CdHgSSe (space group P3m1) by DFT-PBEsol → Voigt–Reuss–Hill shear modulus 14.96 GPa, isotropic Young's modulus in the Voigt–Reuss–Hill (VRH) scheme 41.17 GPa, elastic stiffness constant C11 76.52 GPa, elastic stiffness constant C12 48.14 GPa, elastic stiffness constant C13 40.75 GPa, elastic stiffness constant C33 87.28 GPa